| Formula | Space group | Case | Theory | Remark | Result |
|---|---|---|---|---|---|
| bare CoSi<sub>2</sub>(111) slab whose topmost trilayer is Si–Co–Si | - | C atom (bonded to 2 O and C) of intact adsorbed EtCOOH, coverage 0.91 per nm² | r2SCAN ΔSCF on r2SCAN+rVV10 geometries | its lab check passed, but had no case like this; at best metastable, as a reacted form is lower | carbon 1s electron binding energy below the Fermi level after calibration against a single experimental peak 287.64 eV |
| H-terminated Si(001)-(2×1) apart from the reaction site, with one subsurface C atom directly below the reaction site | - | reaction SiH2Cl2(g) → SiH2Cl* + Cl* (dissociative adsorption) at the two atoms of one dimer (bare Si and bare Si), 2.36 nm² cell | transition-state theory on HSE06-D3(BJ)//r2SCAN+rVV10 with a ωB97M-V cluster correction | r2SCAN+rVV10 missed its lab check on barriers | log₁₀ of the rate of crossing the barrier from the gas, per free site, in s⁻¹, at p = 1 Torr and T = 400 °C 4.3; log₁₀ of the rate of crossing the barrier from the gas, per free site, in s⁻¹, at p = 1 Torr and T = 600 °C 3.7; log₁₀ of the rate of crossing the barrier from the gas, per free site, in s⁻¹, at p = 1 Torr and T = 800 °C 3.3; log₁₀ of the rate of crossing the barrier from the gas, per free site, in s⁻¹, at p = 1 Torr and T = 1000 °C 3.0; log10 of the rate coefficient in s⁻¹ for crossing the barrier out of the adsorbed state at 400 °C 11.2; log10 of the rate coefficient in s⁻¹ for crossing the barrier out of the adsorbed state at 600 °C 11.3 |
| Ru substituting for Al at the Σ3 (112)[1-10] symmetric tilt grain boundary in CsCl-type RuAl | - | most stable site, one antisite atom per 0.87 nm² | r2SCAN | the host has moments that may be an artifact | shortest Ru-Ru bond length at the antisite atom 2.48 Å; smallest Ru-Al interatomic spacing involving the antisite atom 2.99 Å; Ru-antisite Bader charge -0.05 e; Hirshfeld spin moment of the Ru antisite atom 0.00 μB; site volume of the Ru antisite atom by Voronoi analysis 13.5 Å^3 |
| monoclinic ZrO<sub>2</sub> | P2<sub>1</sub>/c | rhenium substituting for zirconium, net spin 3 μB at charge 0 and 2 μB at charge -1 | DD-r2SCAN | the host also self-traps holes; such values missed their lab check | vertical PL energy, valence band hole captured by the defect at q = -1 4.23 eV; vertical absorption energy for exciting a valence band electron to the defect at charge 0 5.85 eV |
| O interstitial in low-density amorphous InGaZnO<sub>4</sub> (5.53 g/cm³) | - | at a site where it rests at charge 0 as a peroxide ion, with O bonded to Zn at 2.00 Å, Ga at 2.05 Å, In at 2.38 Å, and O bonded to Zn at 1.97 Å, Zn at 2.11 Å, Fermi level at the conduction band minimum, against ½O2 | HISS | a learned potential made the glass; not checked against measurements, and a related check on crystals missed; one site in one model; includes a lasting rearrangement of the glass | energy of formation for charge state -2 -1.96 eV |
| otherwise H-covered AlN(0001) | - | reaction NH2* + H* → NH3(g) (recombinative desorption) at two neighbouring top atoms (Al-NH2 and Al-H), H on three top atoms in four, 1.00 nm² cell | transition-state theory on RPBE//r2SCAN+rVV10 | r2SCAN+rVV10 missed its lab check on barriers; the path was followed in a higher electronic state; the products lie above the transition state; the surface rearranged as it relaxed | log₁₀(k/s⁻¹) for barrier crossing at 1100 °C 5.5; log₁₀(k/s⁻¹) for barrier crossing at 1350 °C 6.8; log₁₀(k/s⁻¹) for barrier crossing at 1600 °C 7.8 |
| otherwise clean Si(001)-2×1 with one P atom occupying the closest equivalent top site that is not bonded to the site | - | reaction Cl* + H* → HCl(g) (recombinative desorption) at neighbouring atoms of two dimers in one row (Si-Cl and Si-H), 2.36 nm² cell | r2SCAN+rVV10 | not checked against measurements | reaction energy ΔE<sub>r</sub> to the isolated products 2.86 eV |
| third transition state in the aqueous cleavage of the Si-H bond of Si(SiH3)F2-H (a cluster model of silicon) by HF2⁻ | - | 3 further explicit waters, etchant at 1 mol/L, associative path; at this point: Si-H breaks and H transfer | B3LYP-D4/C-PCM | - | Si–H(leaving group) distance 1.681 Å; abs(ν<sub>imag</sub>) 901 cm-1 |
| pristine α-Al<sub>2</sub>O<sub>3</sub>(0001) | - | ordered monolayer of the sulfonic acid C10H5F17O3S (R-SO3H → RSO3* + H*, R = 1H,1H,2H,2H-perfluorodecyl, H* on a surface anion), 2.04 molecules per nm², 2 per cell | optB88-vdW on rev-vdW-DF2 geometries | not checked against measurements; a surface atom has sunk, which raises the work function, and another form may be as low | reaction energy per molecule relative to the uncoated surface and gas-phase molecules (negative = favorable) -4.19 eV |
| oxygen-vacancy–fluorine complex near the interface of an amorphous SiO<sub>2</sub> film on amorphous InGaZnO<sub>4</sub> | - | 6.4 Å into the amorphous InGaZnO4 from interface 1 | HSE06 | one site in one model; a nearby site is lower; a lower state of another sort isn't counted; a lower structure may be missing; not checked against measurements | binding energy E<sub>b</sub> referenced to an isolated F atom, positive for a bound state, for the Fermi level at the valence band maximum of amorphous InGaZnO<sub>4</sub> 2.81 eV; energy released on binding a free F atom, with the Fermi level at mid-gap of amorphous InGaZnO<sub>4</sub> 4.12 eV; binding energy of F relative to a free F atom (positive if bound), Fermi level at the CBM of amorphous InGaZnO<sub>4</sub> 5.43 eV |
| elementary step Rh(CH<sub>2</sub>CHCH<sub>2</sub>)* → Rh* + CH<sub>2</sub>CHCH<sub>2</sub>* over the (111) facet of rhodium with oxygen preadsorbed at 11.9 atoms nm⁻² | - | 1.01 nm² cell | harmonic transition-state theory on RPBE//rev-vdW-DF2 | the layer rearranges into a higher form than its reference, and a lower one may exist; the barrier may be too high, as the path starts above the reactants' lowest state | log10(k<sub>1</sub>/s⁻¹), forward step, T = 200 °C -11.7; log10(k<sub>1</sub>/s⁻¹), forward step, T = 300 °C -7.5; log10(k<sub>1</sub>/s⁻¹), forward step, T = 400 °C -4.5; log10 of the reverse rate constant in s⁻¹ at 300 °C, per site at unit coverages 4.6 |
| Mo(CO)6 on am-SiO2 with a surface Si-CH3 concentration of 4.1×10¹⁴ cm⁻² | - | molecularly adsorbed at 0.69 per nm² | CCSD(T)-corrected RPA+rSE//r2SCAN+rVV10 | not checked against measurements; one small patch, and a learned potential made the glass | E<sub>slab</sub>+ads − E<sub>slab</sub> − E<sub>ads</sub>,free -0.52 eV |